Relaxed structures from a DFT study of P on N's site at the threading screw (c-type) dislocation in AlN (P63mc)

They can include metastable forms and reference structures, such as a clean host or a free molecule. Learned potentials proposed many of the starting structures, and made any amorphous part.

The defect in the dipole's cell (Al336N335P, charge +1, net moment 1 μB), relaxed in r2SCAN:
672
Lattice="17.0646 -18.8737 2.4891 20.2065 18.8737 -2.4891 0 0 9.9566" pbc="T T T"
N 26.648 11.688 -1.419
N 17.375 11.681 -1.309
N 15.822 14.358 -1.275
N 20.463 11.695 -1.194
N 23.557 11.7 -1.233
N 18.908 14.407 -1.07
Al 14.231 9.885 -1.009
N 22.01 14.406 -1.034
Al 26.672 9.888 -0.879
Al 15.801 7.219 -0.822
Al 25.109 7.204 -0.764
Al 17.354 9.882 -0.755
Al 15.795 12.546 -0.798
N 20.446 17.108 -0.768
Al 18.899 7.189 -0.651
Al 20.457 9.888 -0.65
Al 23.562 9.894 -0.694
Al 25.124 12.583 -0.672
Al 17.344 4.502 -0.566
Al 23.557 4.502 -0.552
Al 22.005 7.194 -0.633
Al 18.906 12.582 -0.602
Al 22.015 12.586 -0.564
Al 20.447 4.499 -0.485
Al 17.342 15.266 -0.462
Al 20.46 15.276 -0.365
N 34.335 1.8 -0.209
N 4.913 4.511 -0.101
Al 1.8 0.887 0.108
Al 4.899 0.887 0.099
N 7.98 4.621 0.1
Al 14.113 -0.922 0.19
Al 26.506 -0.906 0.174
Al 35.949 0.881 0.17
N 31.044 1.758 0.202
N 9.335 2.08 0.176
N 32.824 4.497 0.237
Al 7.942 0.931 0.254
Al 32.762 0.887 0.337
Al 29.508 -1.452 0.447
N 9.599 7.216 0.406
Al 15.766 -3.58 0.485
Al 25.054 -3.59 0.499
Al 6.454 3.6 0.486
N 11.069 -4.5 0.599
N 11.158 4.509 0.588
N 11.159 9.91 0.555
N 29.745 -4.5 0.716
Al 11.063 1.503 0.673
N 29.701 4.522 0.669
Al 12.667 -3.526 0.821
Al 7.979 6.355 0.811
N 12.709 7.21 0.764
Al 26.59 -6.354 0.904
Al 28.035 -3.761 0.922
Al 31.297 3.577 0.939
Al 9.448 3.776 0.885
N 28.185 7.203 0.869
N 14.258 9.906 0.891
N 12.873 1.964 1.033
N 26.634 9.885 1.021
N 7.982 -4.481 1.057
N 26.587 4.534 1.082
N 14.28 4.555 1.093
N 15.815 7.211 1.078
N 25.07 7.208 1.132
N 17.365 9.895 1.142
N 15.821 12.592 1.095
Al 11.135 -6.283 1.178
N 31.329 -1.868 1.171
N 9.567 -1.73 1.225
N 28.125 1.859 1.175
Al 11.117 6.307 1.17
N 18.899 7.182 1.248
N 20.452 9.896 1.25
N 23.54 9.905 1.206
N 25.095 12.602 1.23
Al 9.576 -8.986 1.317
Al 29.729 -6.301 1.298
N 17.342 4.473 1.334
N 23.525 4.491 1.349
Al 29.777 6.305 1.28
N 21.988 7.191 1.267
Al 12.674 9 1.327
N 18.914 12.604 1.296
N 22.003 12.606 1.335
N 4.906 -4.471 1.353
N 20.436 4.476 1.416
N 17.374 15.307 1.428
Al 9.57 -3.613 1.512
N 6.432 -1.77 1.533
N 25.056 1.801 1.506
Al 28.173 3.701 1.543
Al 28.223 8.993 1.462
Al 14.23 11.69 1.494
N 20.462 15.305 1.533
Al 8.022 -6.295 1.551
N 15.767 1.748 1.568
N 21.98 1.776 1.644
Al 12.702 3.682 1.556
Al 14.235 6.343 1.576
Al 26.647 6.331 1.621
Al 15.79 9.003 1.629
Al 31.296 -3.649 1.666
N 3.351 -1.766 1.682
N 34.372 -1.752 1.69
N 18.876 1.769 1.65
Al 25.103 8.998 1.711
Al 26.658 11.659 1.665
Al 29.664 1.077 1.77
Al 17.334 6.294 1.808
Al 23.546 6.306 1.841
Al 18.899 8.983 1.802
Al 22.003 8.993 1.83
Al 17.356 11.675 1.767
Al 23.561 11.689 1.846
Al 15.808 14.354 1.784
Al 6.475 -3.605 1.921
Al 15.769 3.605 1.906
Al 25.09 3.634 1.916
Al 20.443 6.293 1.9
Al 20.458 11.683 1.882
N 17.299 -0.931 1.976
N 20.416 -0.922 1.955
N 23.51 -0.916 1.97
N 26.528 -0.879 2.042
N 29.403 -0.685 2.013
N 1.794 0.926 2.008
N 4.9 0.934 2.005
Al 18.911 14.373 2.009
Al 22.015 14.379 2.043
Al 3.365 -3.597 2.087
N 14.092 -0.977 2.11
N 7.947 0.947 2.119
N 35.941 0.93 2.063
Al 26.579 0.962 2.137
Al 18.879 3.6 2.059
Al 21.987 3.606 2.061
N 18.872 -3.612 2.245
Al 7.886 -0.881 2.228
Al 10.671 -0.707 2.207
Al 14.134 0.945 2.18
N 32.754 0.967 2.24
N 18.863 -14.376 2.345
N 21.989 -3.609 2.256
Al 4.898 -0.907 2.346
Al 32.766 -0.931 2.341
Al 17.312 0.909 2.321
Al 20.425 0.913 2.342
Al 23.527 0.927 2.311
Al 20.461 17.069 2.303
N 15.736 -14.382 2.447
N 20.432 -6.293 2.43
N 15.753 -3.619 2.38
N 25.103 -3.596 2.404
Al 1.803 -0.907 2.395
Al 35.956 -0.909 2.411
N 10.978 1.01 2.439
N 6.472 3.626 2.392
N 17.312 -11.691 2.523
N 20.425 -11.677 2.489
N 18.874 -8.99 2.519
N 17.32 -6.301 2.486
N 23.552 -6.29 2.53
N 23.524 -11.638 2.608
N 15.766 -9.004 2.634
N 21.983 -8.972 2.552
Al 18.862 -1.781 2.646
Al 21.963 -1.777 2.649
N 14.197 -11.683 2.702
N 25.106 -8.977 2.739
N 14.21 -6.339 2.688
N 12.639 -3.68 2.725
Al 15.738 -1.768 2.717
Al 25.036 -1.758 2.731
Al 3.353 1.785 2.687
N 9.551 3.703 2.744
N 8.024 6.333 2.71
N 26.664 -6.278 2.804
N 28.186 -3.531 2.814
Al 28.094 -1.665 2.793
Al 6.436 1.79 2.78
Al 34.4 1.768 2.833
N 31.307 3.702 2.827
Al 17.316 -15.294 2.896
Al 20.421 -15.292 2.866
N 12.645 -8.992 2.888
Al 20.428 -4.476 2.898
Al 18.876 -12.596 3.041
N 11.08 -11.677 3.001
Al 17.327 -4.479 2.957
Al 23.534 -4.471 2.982
Al 9.491 1.857 3.048
Al 4.907 4.489 2.974
Al 14.207 -15.298 3.079
Al 15.773 -12.597 3.148
Al 21.971 -12.582 3.085
Al 17.333 -9.899 3.147
Al 20.428 -9.884 3.108
Al 18.882 -7.184 3.065
Al 21.978 -7.171 3.092
N 11.087 -6.3 3.079
N 11.158 6.283 3.07
Al 23.517 -9.862 3.225
N 9.537 -8.986 3.216
Al 15.791 -7.206 3.191
N 29.78 -6.235 3.198
Al 14.243 -4.538 3.171
Al 7.975 4.528 3.23
N 29.74 6.308 3.181
N 12.714 8.974 3.228
Al 14.231 -9.891 3.33
Al 25.078 -7.178 3.278
Al 26.624 -4.461 3.274
Al 12.725 -1.958 3.312
Al 32.903 4.544 3.289
Al 12.671 -12.583 3.396
N 9.428 -3.719 3.381
Al 31.413 1.974 3.422
N 28.076 3.762 3.413
N 28.194 8.997 3.361
N 14.295 11.65 3.392
Al 26.635 -9.869 3.48
Al 12.682 -7.2 3.476
N 7.961 -6.325 3.452
N 12.669 3.526 3.453
N 14.25 6.273 3.47
N 26.605 6.347 3.521
Al 9.565 7.195 3.476
N 15.819 8.968 3.527
Al 11.126 -9.89 3.625
Al 28.193 -7.17 3.601
N 31.372 -3.524 3.569
N 29.659 1.399 3.624
N 25.083 9.005 3.611
Al 11.126 9.882 3.634
N 26.64 11.676 3.566
Al 11.104 -4.511 3.665
Al 11.073 4.499 3.686
Al 29.76 4.516 3.749
N 17.352 6.265 3.707
N 23.533 6.289 3.743
N 18.916 8.97 3.701
N 22.002 8.987 3.731
N 17.392 11.663 3.662
N 23.556 11.704 3.746
N 15.886 14.343 3.673
Al 9.571 -7.204 3.836
Al 29.747 -4.448 3.803
N 6.434 -3.571 3.83
N 10.966 -1.366 3.8
N 15.785 3.562 3.797
N 25.063 3.602 3.825
N 20.447 6.273 3.8
N 20.47 11.689 3.783
Al 12.663 7.186 3.854
Al 28.217 7.21 3.94
N 18.939 14.388 3.909
N 22.024 14.405 3.944
N 3.346 -3.568 3.986
N 26.538 0.924 4
N 18.885 3.571 3.957
N 21.98 3.577 3.961
Al 14.239 9.861 3.974
N 7.906 -0.862 4.074
N 14.124 0.866 4.094
Al 28.001 2.045 4.122
Al 14.197 4.484 4.147
Al 26.665 9.883 4.104
Al 7.973 -4.59 4.174
Al 9.29 -2.051 4.206
N 4.885 -0.872 4.245
N 32.816 -0.866 4.244
N 17.308 0.876 4.214
N 20.426 0.881 4.241
N 23.522 0.889 4.212
Al 12.455 1.763 4.25
Al 26.605 4.602 4.206
Al 15.78 7.181 4.156
Al 25.088 7.228 4.219
Al 17.353 9.864 4.22
Al 15.823 12.532 4.168
N 20.492 17.105 4.205
N 1.8 -0.875 4.293
N 35.968 -0.872 4.301
Al 18.889 7.181 4.325
Al 21.993 7.198 4.347
Al 20.454 9.884 4.328
Al 23.555 9.902 4.286
Al 25.125 12.587 4.307
Al 4.909 -4.498 4.431
Al 17.314 4.489 4.41
Al 23.53 4.516 4.43
Al 18.917 12.568 4.376
Al 22.017 12.587 4.415
N 18.894 -1.811 4.545
N 22.007 -1.808 4.548
Al 20.43 4.497 4.493
Al 17.389 15.252 4.506
Al 31.327 -1.898 4.6
N 15.806 -1.825 4.612
N 25.153 -1.789 4.631
N 3.379 1.812 4.588
Al 15.706 1.801 4.589
Al 25.064 1.851 4.628
Al 20.48 15.274 4.611
Al 6.438 -1.804 4.671
Al 34.407 -1.809 4.72
N 6.518 1.812 4.682
Al 18.86 1.806 4.72
Al 21.974 1.814 4.726
N 34.441 1.815 4.731
N 17.311 -15.263 4.795
N 20.425 -15.26 4.766
N 20.452 -4.495 4.799
Al 3.355 -1.805 4.766
N 18.877 -12.578 4.941
N 17.336 -4.507 4.856
N 23.594 -4.484 4.887
N 9.699 1.86 4.905
N 4.937 4.5 4.876
N 14.195 -15.262 4.973
N 15.762 -12.578 5.048
N 21.987 -12.566 4.986
N 17.331 -9.897 5.047
N 20.439 -9.88 5.009
N 18.889 -7.193 4.966
N 22.005 -7.178 4.993
Al 17.347 -0.883 5.048
Al 20.44 -0.882 5.032
Al 23.543 -0.867 5.047
N 23.547 -9.867 5.123
N 15.791 -7.229 5.09
N 14.27 -4.616 5.066
N 12.915 -2.076 5.144
P 28.942 -1.507 5.111
Al 26.622 -0.738 5.075
Al 1.825 0.887 5.087
Al 4.938 0.884 5.088
Al 36.003 0.883 5.144
N 8.056 4.518 5.12
Al 17.312 -17.091 5.203
N 14.213 -9.879 5.229
N 25.122 -7.189 5.174
N 26.74 -4.492 5.173
Al 14.308 -0.927 5.217
Al 8.13 0.925 5.183
N 31.534 2.012 5.246
N 32.891 4.582 5.191
N 12.657 -12.538 5.288
Al 18.893 -3.578 5.323
Al 22.001 -3.576 5.332
Al 18.875 -14.393 5.422
N 26.672 -9.882 5.378
N 12.652 -7.205 5.379
Al 15.795 -3.595 5.446
Al 32.959 0.906 5.363
N 9.61 7.194 5.373
Al 15.775 -14.394 5.525
N 11.094 -9.885 5.525
N 28.25 -7.198 5.5
Al 20.438 -6.274 5.509
Al 25.127 -3.565 5.498
Al 6.478 3.582 5.48
N 11.157 9.874 5.532
Al 17.334 -11.696 5.6
Al 20.427 -11.685 5.567
Al 18.885 -8.984 5.596
Al 21.979 -8.971 5.632
Al 17.343 -6.286 5.56
Al 23.543 -6.271 5.61
N 11.092 -4.501 5.564
Al 11.188 -1.497 5.649
Al 29.808 1.363 5.617
N 11.179 4.502 5.579
Al 23.514 -11.666 5.695
Al 15.798 -9.002 5.714
N 9.541 -7.197 5.737
N 29.901 -4.56 5.705
N 29.747 4.498 5.656
Al 14.24 -11.672 5.779
Al 25.082 -8.984 5.815
Al 14.271 -6.348 5.781
Al 9.579 3.53 5.806
Al 8.017 6.294 5.781
N 12.706 7.187 5.75
N 28.19 7.208 5.841
Al 26.645 -6.304 5.869
Al 12.803 -3.771 5.854
N 14.268 9.868 5.872
Al 12.682 -8.992 5.966
Al 28.279 -3.725 5.985
N 9.378 -1.956 6.017
N 28.034 1.931 5.962
Al 31.423 3.711 5.983
N 14.268 4.483 6.029
N 26.647 9.904 6.003
Al 11.128 -11.674 6.087
Al 11.134 -6.299 6.143
N 7.971 -4.547 6.078
N 26.612 4.547 6.107
N 15.813 7.181 6.052
N 25.079 7.214 6.118
N 17.376 9.865 6.119
N 15.858 12.519 6.066
N 12.683 1.737 6.192
Al 11.114 6.282 6.16
Al 29.78 6.304 6.244
N 18.905 7.173 6.226
N 21.996 7.186 6.248
N 20.459 9.891 6.229
N 23.546 9.909 6.186
N 25.108 12.612 6.206
Al 9.577 -8.987 6.294
Al 29.775 -6.34 6.293
N 4.909 -4.465 6.331
N 17.345 4.473 6.313
N 23.541 4.476 6.33
Al 12.676 8.977 6.306
N 18.924 12.591 6.278
N 22.012 12.607 6.315
N 20.445 4.471 6.395
Al 28.231 9 6.439
N 17.386 15.285 6.412
Al 9.549 -3.675 6.538
N 31.572 -1.836 6.481
N 25.122 1.744 6.532
N 15.815 1.774 6.493
Al 12.68 3.616 6.484
Al 28.195 3.653 6.533
Al 14.231 6.294 6.53
Al 14.249 11.647 6.47
N 20.475 15.304 6.51
Al 8.017 -6.336 6.554
N 34.516 -1.782 6.62
N 6.485 -1.741 6.567
N 18.895 1.77 6.622
N 22.001 1.768 6.627
Al 26.659 6.341 6.613
Al 15.795 8.976 6.604
Al 26.682 11.691 6.643
Al 31.395 -3.7 6.694
N 3.378 -1.762 6.667
Al 25.113 9.008 6.692
Al 17.377 11.638 6.747
Al 17.339 6.289 6.787
Al 23.557 6.298 6.82
Al 18.909 8.971 6.782
Al 22.011 8.99 6.809
Al 23.573 11.694 6.824
Al 15.869 14.252 6.787
Al 6.483 -3.599 6.9
N 20.446 -0.924 6.932
N 23.56 -0.935 6.94
Al 15.777 3.607 6.884
Al 25.114 3.608 6.896
Al 20.45 6.288 6.879
Al 20.469 11.679 6.862
N 26.737 -0.995 7.01
N 17.346 -0.93 6.953
N 1.823 0.928 6.988
N 4.946 0.936 6.984
N 35.99 0.928 7.05
Al 18.888 3.599 7.034
Al 21.998 3.6 7.042
Al 18.928 14.364 6.986
Al 22.029 14.38 7.022
N 17.328 -17.061 7.103
Al 3.376 -3.594 7.07
N 14.303 -0.94 7.081
Al 30.205 -0.767 7.096
Al 26.747 0.939 7.137
N 8.154 0.982 7.104
N 18.888 -3.613 7.224
N 22.002 -3.615 7.231
Al 8.119 -0.941 7.173
Al 11.569 0.724 7.175
Al 14.359 0.887 7.19
N 32.935 0.908 7.24
N 18.88 -14.375 7.323
Al 4.941 -0.904 7.329
Al 17.35 0.91 7.294
Al 20.444 0.91 7.32
Al 23.557 0.91 7.289
Al 20.483 17.066 7.289
N 15.764 -14.369 7.425
N 20.438 -6.298 7.409
N 15.777 -3.621 7.352
N 25.125 -3.629 7.389
N 11.277 -0.994 7.408
Al 1.835 -0.905 7.376
Al 33.054 -0.924 7.353
Al 36.028 -0.912 7.393
N 29.908 0.962 7.448
N 6.493 3.622 7.376
N 17.323 -11.686 7.501
N 20.436 -11.682 7.468
N 18.88 -8.991 7.497
N 21.99 -8.986 7.531
N 17.329 -6.303 7.461
N 23.553 -6.303 7.509
N 23.545 -11.676 7.591
N 15.774 -8.995 7.614
Al 18.89 -1.782 7.628
Al 21.988 -1.783 7.625
N 14.219 -11.655 7.679
N 25.102 -9.007 7.711
N 14.226 -6.326 7.681
N 12.698 -3.695 7.713
Al 15.811 -1.786 7.738
Al 25.096 -1.773 7.691
Al 3.381 1.786 7.663
Al 6.508 1.772 7.716
N 9.608 3.685 7.711
N 8.036 6.34 7.673
Al 20.437 -15.294 7.844
N 26.653 -6.358 7.757
N 28.223 -3.786 7.818
Al 34.452 1.782 7.844
Al 17.334 -15.292 7.874
N 12.649 -8.982 7.866
Al 17.34 -4.485 7.932
Al 20.436 -4.48 7.876
N 31.329 3.632 7.869
Al 14.236 -15.282 8.039
Al 18.884 -12.596 8.02
N 11.092 -11.665 7.988
Al 18.886 -7.186 8.044
N 11.092 -6.275 8.045
Al 23.533 -4.482 7.962
Al 12.757 -1.85 8.014
Al 4.918 4.481 7.956
Al 15.784 -12.588 8.125
Al 21.981 -12.595 8.066
Al 17.338 -9.896 8.127
Al 20.431 -9.89 8.087
Al 21.979 -7.182 8.071
N 11.161 6.304 8.061
N 29.739 6.28 8.144
Al 23.522 -9.891 8.201
N 9.542 -8.968 8.195
Al 15.801 -7.201 8.178
N 29.792 -6.337 8.189
Al 26.594 -4.573 8.246
Al 14.272 -4.522 8.198
Al 28.106 -1.997 8.19
Al 31.321 1.788 8.168
Al 8.004 4.54 8.16
N 12.711 8.988 8.206
Al 14.239 -9.875 8.311
Al 25.066 -7.216 8.252
Al 9.519 1.962 8.298
Al 32.911 4.503 8.302
N 28.198 8.985 8.339
Al 12.702 -12.543 8.38
N 8.002 -6.267 8.449
N 9.581 -3.517 8.436
N 28.189 3.546 8.439
N 12.821 3.726 8.354
N 14.289 6.33 8.431
N 14.263 11.682 8.371
Al 26.631 -9.896 8.456
Al 12.685 -7.189 8.45
N 31.444 -3.795 8.547
N 26.642 6.293 8.507
Al 9.565 7.197 8.46
N 15.821 8.998 8.504
Al 11.128 -9.878 8.606
Al 28.182 -7.216 8.583
Al 11.145 4.513 8.645
N 25.096 8.992 8.588
Al 11.12 9.882 8.612
Al 11.176 -4.493 8.662
N 29.873 -1.466 8.674
Al 29.792 4.5 8.732
N 17.362 6.279 8.689
N 23.547 6.277 8.718
N 18.916 8.978 8.682
N 22.006 8.986 8.709
Al 9.588 -7.185 8.827
Al 29.762 -4.566 8.781
N 6.465 -3.556 8.791
N 11.28 1.376 8.775
N 15.817 3.577 8.793
N 25.09 3.567 8.788
N 20.455 6.275 8.779
Al 12.679 7.205 8.82
N 18.904 3.574 8.933
N 21.997 3.575 8.939
Al 28.229 7.197 8.927
N 3.365 -3.567 8.968
N 26.696 0.838 9.048
N 14.339 0.868 9.038
Al 8.055 -4.481 9.132
N 8.126 -0.86 9.088
Al 14.278 4.593 9.145
Al 31.535 -2.069 9.232
Al 9.796 -1.76 9.243
N 4.94 -0.871 9.222
N 32.944 -0.908 9.218
N 17.362 0.877 9.194
N 20.447 0.88 9.218
N 23.549 0.876 9.182
Al 28.275 1.835 9.238
Al 12.957 2.055 9.177
Al 26.66 4.516 9.155
N 1.82 -0.877 9.275
N 35.991 -0.881 9.295
Al 4.94 -4.487 9.407
N 18.857 -1.81 9.528
N 21.96 -1.813 9.523
Al 6.545 -1.797 9.586
N 15.724 -1.81 9.64
N 25.017 -1.826 9.583
N 3.348 1.814 9.562
N 6.44 1.83 9.612
Al 15.811 1.808 9.629
Al 25.126 1.816 9.567
N 20.438 -15.259 9.743
Al 3.39 -1.802 9.738
Al 18.895 1.81 9.706
Al 21.999 1.812 9.7
N 17.323 -15.261 9.775
N 17.305 -4.501 9.835
N 20.425 -4.499 9.777
Al 34.458 -1.829 9.751
N 14.21 -15.264 9.943
N 18.877 -12.576 9.92
N 18.873 -7.192 9.945
N 23.533 -4.509 9.861
N 12.542 -1.857 9.872
N 15.762 -12.576 10.026
N 21.989 -12.574 9.966
N 17.321 -9.889 10.027
N 20.432 -9.883 9.988
N 21.985 -7.189 9.97
N 27.842 -2.118 10.03
Al 17.304 -0.88 10.038
Al 20.41 -0.882 10.011
Al 23.487 -0.874 10.023
N 23.536 -9.881 10.098
N 15.763 -7.201 10.075
N 26.577 -4.633 10.132
N 14.188 -4.517 10.089
Al 17.339 -17.087 10.186
N 14.205 -9.882 10.21
N 25.082 -7.233 10.152
N 12.656 -12.569 10.281
N 12.637 -7.198 10.348
Al 18.869 -3.578 10.302
Al 21.968 -3.579 10.311
Al 18.883 -14.392 10.4
N 26.664 -9.886 10.358
Al 15.781 -14.391 10.5
Al 20.428 -11.687 10.545
N 11.092 -9.89 10.504
N 28.216 -7.207 10.485
Al 17.328 -6.279 10.543
Al 20.424 -6.276 10.487
Al 17.331 -11.692 10.579
Al 18.878 -8.983 10.575
Al 21.972 -8.977 10.608
Al 23.521 -6.286 10.585
Al 23.516 -11.673 10.665
Al 15.784 -8.989 10.693
N 9.544 -7.191 10.724
Al 14.236 -11.679 10.761
Al 25.067 -9.004 10.795
Al 14.228 -6.295 10.753
Al 12.677 -8.986 10.944
Al 11.125 -11.684 11.059
N 17.29 -17.065 12.087
